* SiMe3(NMe2) adsorbed on fluorinated rutile SnO2(110), with 4.7 terminal F and 4.7 bridging F per nm², coverage 0.78 per nm², intact: r2SCAN+rVV10 (remark: the gap nearly closes, so it's sensitive to the cell and method; at best metastable, as a reacted form is lower in r2SCAN+rVV10) shortest nonbonded distance from H of the adsorbed species to F of the substrate surface 2.10 Å, largest-magnitude change in Si-N bond length on adsorption (signed) 0.105 Å, largest-magnitude change in Si-C bond length on adsorption (signed) -0.026 Å, largest-magnitude change in C-N bond length on adsorption (signed) -0.014 Å
* reaction H2* + F* → HF* + H* on Si-terminated C54-TiSi2(111): optB88-vdW//rev-vdW-DF2 (remark: not checked against measurements) ΔEr (each adsorbed species calculated separately) 0.81 eV
* oxygen vacancy (V_O) close to the interface between amorphous HfO2 and amorphous InGaZnO4, 2.4 Å into the amorphous InGaZnO4 from interface 1, at a site bonded to 1 Ga + 2 In + 1 Zn: HISS (remark: one site in one model; one charge is only metastable; the glass itself may hold the carrier; includes a wider rearrangement of the stack; not converged with the cell's size; a lower structure may be missing; the same calculation in HSE06 missed its lab check) (+2/0) charge transition level above the VBM of amorphous InGaZnO4 3.78 eV
* hydroxylated TiO2(001) (anatase), 4.7 terminal OH nm⁻², etch step HCl(g) → Cl (on 1 Ti) + H (on 1 O) (HCl splitting its H-Cl bond, starting over Ti and O), 1.28 nm² cell: ωB97M-V//r2SCAN+rVV10 (remark: not checked against measurements) adsorption energy before reaction (negative if bound) -0.27 eV, reaction energy ΔEr from the isolated reactants to the product -0.43 eV
* reaction Si(SiH3)F2-SiH3 + F⁻ (Si-Si cleavage, aqueous, Si cluster model), 3 further explicit waters, etchant at 1 mol/L, associative path: ωB97M-V/C-PCM//B3LYP-D4 (remark: this method missed its lab check; no saddle was found, so a constrained structure stands in for it; in ωB97M-V/SMD it lies below a neighboring minimum, so is no barrier from that side) relative Gibbs energy of TS1 (Si-F formation, 25 °C, separated reactants taken as zero) 31.0 kJ/mol
* amorphous In-Ga-Zn-O (In:Ga:Zn = 4:2:3), In atom (bonded to 5 O at 2.08 to 2.23 Å), defect-free, quenched sample 2: r2SCAN with semicore states (remark: such values missed their lab check, which had only other elements; a learned potential made the glass) ¹¹⁵In C_Q 100 MHz
* beta-Si3N4, Y dopant on a Si site, in its lowest form at each charge: DD-r2SCAN (remark: the supercell may bias an open shell's anisotropy; not checked against measurements) minimum principal component of the elastic dipole tensor for q = 0 (positive = expansive) 21.8 eV, second-largest principal component of the elastic dipole tensor for charge state 0 (positive if the defect expands the lattice) 30.8 eV, maximum eigenvalue of the elastic dipole tensor Pij for q = 0 (positive = expansive) 34.6 eV
* cleavage of chlorine from surface-bound SiCl3F, with SiCl2F and Cl both staying adsorbed, on tetragonal MoSi2(112) terminated by silicon: harmonic transition-state theory on r2SCAN+rVV10//rev-vdW-DF2 (remark: the same calculation in rev-vdW-DF2 missed its lab check on barriers) log10 of the forward rate constant in s⁻¹ at 200 °C 4.7, log10 of the forward rate constant in s⁻¹ at 300 °C 6.0, log10 of the forward rate constant in s⁻¹ at 400 °C 6.9, log10 of the backward rate constant in site⁻¹ s⁻¹ at 300 °C and unit coverages -6.4, reactive sticking coefficient at 300 °C (log10) -6.9
* amorphous InZnO_x (In/Zn = 1/1), In atom (bonded to 6 O at 2.11 to 2.35 Å), defect-free, quenched sample 4: r2SCAN meta-GGA (remark: such values missed their lab check, which had only other elements; a learned potential made the glass) ¹¹⁵In C_Q -129 MHz, η (EFG) 0.23
* a rearranged form of amorphous HfO2 with F, after replacing 2.5 O per nm² by 2 F each, 1.20 nm² cell: r2SCAN+rVV10 (remark: a rebuilt layer, which a real surface needn't reach; one patch of a glass that a learned potential made; the slab may be too thin) E_HOMO of the slab's top half (vs. vacuum level) -8.88 eV, LUMO level of the upper half of the slab relative to vacuum -3.62 eV
* ZrO2 (Pca21), K on Zr's site: r2SCAN meta-GGA (remark: this charge state isn't settled) μ_K in the PAW sphere at defect charge state q = 0 0.01 μ_B
* Cl2 on the bare Ta-terminated θ-TaN(0001) surface, coverage 1.12 per nm², reacted: split into 2 × Cl (on Ta), 1 Cl-Cl bond opened: r2SCAN+rVV10 (remark: this method missed its lab check; the surface is metastable, as it has a lower form) reactive adsorption energy from the gas (negative if exothermic) -7.86 eV
* H-transfer step from adsorbed CH2CHCHC to the Ni(111) surface, CH2CHCHC* → CHCHCHC* + H*: harmonic transition-state theory on RPBE//rev-vdW-DF2 log10 of the forward rate constant in s⁻¹ at 200 °C 6.3, log10 of the forward rate constant in s⁻¹ at 300 °C 7.4, log10 of the forward rate constant in s⁻¹ at 400 °C 8.3, log10 of the backward rate constant in site⁻¹ s⁻¹ at 300 °C and unit coverages 8.0
* a-InGaZnO4 at a low density of 5.53 g/cm³, Ga atom (neighbours O at 1.80, 1.81, 1.83 and 1.93 Å; nearest metal Ga at 2.85 Å; 1.8 Å from the defect) at an O vacancy (charge +2; the missing O was bonded to 2 Ga and 1 Zn; nearest metals Ga at 1.8 Å, Zn at 2.0 Å, Ga at 2.1 Å, Ga at 3.3 Å and Ga at 3.7 Å): HSE06 ΔSCF on r2SCAN geometries (remark: not checked against measurements; a learned potential made the glass; without the cell's charged background, about 0.2 eV higher per unit of positive charge) ΔBE(Ga 2p) relative to the Ga mean in the defect-free film 0.22 eV
* the gas-phase reaction W(CF3)F5 → WF5 + CF3: ωB97M(2)//PBE0-D3(BJ) DH_298 (bond dissociation enthalpy) 173.4 kJ/mol
* hexagonal La3TiSb5 (P63/mcm, No. 193), r2SCAN structure: r2SCAN + SOC (remark: without dispersion, so weakly bound layers or chains may lie too far apart) ρ₀λ product along a (constant mean free path approximation) 77.0 ×10⁻¹⁶ Ω m², resistivity–mean free path product for transport along c, constant-λ approximation 20.6 ×10⁻¹⁶ Ω m², ρ×λ figure of merit (constant mean free path, from the isotropic average of the conductivity tensor) 40.3 ×10⁻¹⁶ Ω m²
* single Cr atom on freestanding 1T-PtSe2 monolayer with one Se vacancy in the top Se layer, where it lands from above: r2SCAN+rVV10 (remark: this method missed its lab check) vertical displacement from the sheet midplane, upward positive 1.28 Å
* gas-phase EI fragmentation pathway SnH2F + e⁻ → SnH2 + F⁺ + 2e⁻: PBE0-D3(BJ)//ωB97X-D3(BJ) (remark: not checked against measurements) thermochemical reaction threshold ΔE(0 K) 21.27 eV
* diamond cubic Si (Fd-3m), Rh on Si's site, net spin 0 μB at charge +1 and 1 μB at charge 0: HSE06 hybrid DFT trap level Et − Ev (0/+1) 0.57 eV, trap depth Ec − Et (0/+1) 0.57 eV; vs observed: Si (Fd-3m): defect level below the conduction band 0.58 eV (for Rh, donor, substitutional, DLTS), defect level below the conduction band 0.52 eV (single crystal, for Rh, donor, substitutional, quenched sample)
* amorphous In-Ga-Zn-O (In:Ga:Zn = 5:1:3), O atom (bonded to 3 In and 1 Zn at 1.96 to 2.41 Å), defect-free, quenched sample 4: HSE06 on r2SCAN geometries (remark: such values missed their lab check; a learned potential made the glass) ¹⁷O quadrupolar coupling constant C_Q 3.08 MHz
* bare Ru(0001), Cl atom (bonded to Si) of intact adsorbed SiCl4, coverage 0.99 per nm²: PBEsol ΔSCF on r2SCAN+rVV10 geometries (remark: not checked against measurements; at best metastable, as a reacted form is lower; a charge-transfer final state, so the main line may lie higher) Cl 2p3/2 CLS vs. Si-bonded Cl in gas-phase SiCl4 (WF of the adsorbate-free surface added) -0.97 eV
* intermediate 2 of the SiF3-OSi(OH)2F + HF2⁻ reaction in water (Si–O scission, cluster model of SiO2), 3 further explicit waters, etchant at 1 mol/L, associative path; at this point: adduct: ωB97M-V/SMD//B3LYP-D4 bond order (Wiberg) of the Si–O linkage to the departing fragment 0.53, q_IAO(central Si) 1.99 e, IAO charge on the leaving O -1.04 e
* N-doped amorphous In-Ga-O (one N_O, In:Ga = 1:5), at an O site originally bonded to Ga at 1.91 Å, Ga at 2.06 Å, Ga at 2.07 Å, In at 2.33 Å, Fermi level at the conduction band minimum, against ½N2 and ½O2: r2SCAN meta-GGA (remark: a learned potential made the glass; not checked against measurements, and a related check on crystals missed; a single hole may be bound too weakly; one site in one model) E_f (q = 0) 4.85 eV
* wurtzite GaN with Mg on 4.17% of the cation sites and Si on 4.17% of the cation sites, stress-free, one quasi-random Ga44Mg2Si2N48 cell: r2SCAN meta-GGA (remark: not checked against measurements) a-axis lattice constant 3.179 Å, unit-cell edge c 5.175 Å